Calculated properties

Task: estimate the r2SCAN result for Ni6Pt5PdRu2Mn2 [Fmm2, #42].
Answer: net spin moment 1.23 μ_B/atom

Q: What does HSE06 give for CaGe2P2 [R-3m, #166] (-0.8% equibiaxial strain in (0001))?
A: The near-Fermi-level density of states (DOS, window half-width ≈ 0.2 eV) is 0.055 states/eV per atom.

Task: estimate the MACE-MPA-0 (machine-learned potential) result for fergusonite lutetium niobate [C2/c, #15] (+4.5% equibiaxial strain in (001)).
Answer: strain energy per atom 17.17 meV per atom and average of the two in-plane principal stresses (tension taken as positive) 1.855 GPa

Q: What does r2SCAN+D3(BJ) give for C2H6Cd [P2_1/c, #14] (+6.75% [010]/[100] shear strain)?
A: The strain energy per atom is 0.759 meV per atom and the τ_shear is 0.364 GPa.

Q: What does MGGAC give for germyl chloride [Cmc2_1, #36] (at 4 GPa) (remark: doubtful)?
A: The orientationally averaged effective hole mass (harmonic average) is 1.052 m_0.

In the lab, Ne (fcc, Fm-3m) shows a band gap of 21.7 eV.
Task: estimate the DD-r2SCANH result for Ne [P63/mmc].
Answer: theoretical smallest valence-to-conduction band gap at the same k-point 22.70 eV

Q: What does RPA@r2SCAN give for NbTi2Sb [P4/mmm, #123]?
A: The formation enthalpy is -0.40 eV/atom.

Task: estimate the r2SCAN+D3(BJ) result for TiSe2 [P63mc] (-3% biaxial strain in the (0001) plane, other dimensions held).
Answer: near-Fermi-level density of states (DOS, window half-width ≈ 0.2 eV) 0.283 states/eV per atom, strain energy per atom 20.62 meV per atom and average of the two in-plane principal stresses (tension taken as positive) -4.736 GPa